DFT results

Compound & Space group & System & Method & Remark & Result \\
\hline
low quartz (silicon(IV) oxide) & - & Si-site Sc, ground-state structure at each charge state q & HSE06 & not checked against measurements & change in defect formation energy at -1.5% volumetric strain under hydrostatic deformation, charge state -1, Fermi level at the VBM 73 meV; change in defect formation energy at +1.5% volumetric strain under hydrostatic deformation, charge state -1, Fermi level at the VBM -72 meV; strain-induced shift in formation energy under -2% in-plane biaxial strain on (001), q = -1, E$_F$ = E$_{VBM}$ 194 meV; strain-induced shift in formation energy under +2% in-plane biaxial strain on (001), q = -1, E$_F$ = E$_{VBM}$ -203 meV; strain-induced shift in formation energy for the lowest-energy defect orientation, uniaxial stress along [100], -1% strain, q = -1, E$_F$ = E$_{VBM}$ -3 meV; strain-induced shift in formation energy for the lowest-energy defect orientation, uniaxial stress along [100], +1% strain, q = -1, E$_F$ = E$_{VBM}$ -85 meV \\
C11b moly disilicide & - & Mo-site Ge & GGA-PBEsol & not checked against measurements & hydrostatic strain-induced shift in formation energy at ΔV/V = -1.5% 163 meV; hydrostatic strain-induced shift in formation energy at ΔV/V = +1.5% -170 meV; formation energy shift under -2% in-plane biaxial strain on (001) 374 meV; formation energy shift under +2% in-plane biaxial strain on (001) -554 meV; ΔE$_f$ at -1% strain under uniaxial stress along [100] 68 meV; ΔE$_f$ at +1% strain under uniaxial stress along [100] -100 meV \\
wurtzite aluminium nitride & P6$_3$mc & Al-site K, ground-state structure at each charge state q & HSE06 & not checked against measurements & change in defect formation energy at -1.5% volumetric strain under hydrostatic deformation, charge state -2, Fermi level at the VBM 343 meV; change in defect formation energy at +1.5% volumetric strain under hydrostatic deformation, charge state -2, Fermi level at the VBM -340 meV; strain-induced shift in formation energy under -2% in-plane biaxial strain on (001), q = -2, E$_F$ = E$_{VBM}$ 1054 meV; strain-induced shift in formation energy under +2% in-plane biaxial strain on (001), q = -2, E$_F$ = E$_{VBM}$ -1156 meV; strain-induced shift in formation energy for the lowest-energy defect orientation, uniaxial stress along [100], -1% strain, q = -2, E$_F$ = E$_{VBM}$ 200 meV; strain-induced shift in formation energy for the lowest-energy defect orientation, uniaxial stress along [100], +1% strain, q = -2, E$_F$ = E$_{VBM}$ -209 meV \\
C & Fd-3m & Ag on C's site, in its lowest form at each charge & HSE06 & - & hydrostatic strain-induced shift in formation energy for charge state q = 0 at ΔV/V = -1.5% 610 meV; hydrostatic strain-induced shift in formation energy for charge state q = 0 at ΔV/V = +1.5% -595 meV; formation energy relative to the unstrained crystal at -2% biaxial strain in the (001) plane, most stable orientation, defect charge 0 1428 meV; formation energy relative to the unstrained crystal at +2% biaxial strain in the (001) plane, most stable orientation, defect charge 0 -1396 meV; strain-induced shift in formation energy for the lowest-energy defect orientation, uniaxial stress along [110], -1% strain, q = 0 348 meV; strain-induced shift in formation energy for the lowest-energy defect orientation, uniaxial stress along [110], +1% strain, q = 0 -350 meV \\
monoclinic hafnium(IV) oxide & - & Hf-site vanadium, ground-state structure at each charge state q & HSE06 & not checked against measurements & change in defect formation energy at -1.5% volumetric strain under hydrostatic deformation, charge state +1, Fermi level at the VBM -91 meV; change in defect formation energy at +1.5% volumetric strain under hydrostatic deformation, charge state +1, Fermi level at the VBM 53 meV; strain-induced shift in formation energy under -2% in-plane biaxial strain on (001), q = +1, E$_F$ = E$_{VBM}$ -522 meV; strain-induced shift in formation energy under +2% in-plane biaxial strain on (001), q = +1, E$_F$ = E$_{VBM}$ 288 meV; formation energy change ΔE$_{form}$ at the VBM for defect charge +1 (uniaxial stress ∥ [100], -1% strain) -75 meV; formation energy change ΔE$_{form}$ at the VBM for defect charge +1 (uniaxial stress ∥ [100], +1% strain) 70 meV \\
ordered Hf$_{0.5}$Zr$_{0.5}$O$_2$ & Pc & N interstitial, ordered alloy, lowest-energy configuration for each charge state & HSE06 & the same atoms are lower as another defect; not checked against measurements & change in defect formation energy at -1.5% volumetric strain under hydrostatic deformation, charge state -3, Fermi level at the VBM 245 meV; change in defect formation energy at +1.5% volumetric strain under hydrostatic deformation, charge state -3, Fermi level at the VBM -247 meV; strain-induced shift in formation energy under +2% in-plane biaxial strain on (001), q = -3, E$_F$ = E$_{VBM}$ -278 meV; formation energy change ΔE$_{form}$ at the VBM for defect charge -3 (uniaxial stress ∥ [100], -1% strain) -31 meV; formation energy change ΔE$_{form}$ at the VBM for defect charge -3 (uniaxial stress ∥ [100], +1% strain) -1 meV \\
InGaZnO$_4$ (indium gallium zinc oxide) & P2/m & pair made of an In vacancy and Zn-site Al, ordered cation arrangement, most stable geometry at each charge q & HSE06 & the supercell may bias an open shell's anisotropy; not checked against measurements & change in defect formation energy at -1.5% volumetric strain under hydrostatic deformation, charge state -1, Fermi level at the VBM -63 meV; change in defect formation energy at +1.5% volumetric strain under hydrostatic deformation, charge state -1, Fermi level at the VBM 48 meV; strain-induced shift in formation energy under -2% in-plane biaxial strain on (001), q = -1, E$_F$ = E$_{VBM}$ -296 meV; strain-induced shift in formation energy under +2% in-plane biaxial strain on (001), q = -1, E$_F$ = E$_{VBM}$ 60 meV; formation energy change ΔE$_{form}$ at the VBM for defect charge -1 (uniaxial stress ∥ [100], -1% strain) -59 meV; formation energy change ΔE$_{form}$ at the VBM for defect charge -1 (uniaxial stress ∥ [100], +1% strain) 45 meV \\
c-elemental silicon & - & Si vacancy, ground-state structure at each charge state q & HSE06 & the spin is unsure & change in defect formation energy at -1.5% volumetric strain under hydrostatic deformation, charge state -1, Fermi level at the VBM -220 meV; change in defect formation energy at +1.5% volumetric strain under hydrostatic deformation, charge state -1, Fermi level at the VBM 190 meV; change in defect formation energy at -2% biaxial strain in the (001) plane, most favorable orientation, charge state -1, Fermi level at the VBM -874 meV; change in defect formation energy at +2% biaxial strain in the (001) plane, most favorable orientation, charge state -1, Fermi level at the VBM -64 meV; strain-induced shift in formation energy for the lowest-energy defect orientation, uniaxial stress along [110], -1% strain, q = -1, E$_F$ = E$_{VBM}$ -320 meV; strain-induced shift in formation energy for the lowest-energy defect orientation, uniaxial stress along [110], +1% strain, q = -1, E$_F$ = E$_{VBM}$ -10 meV \\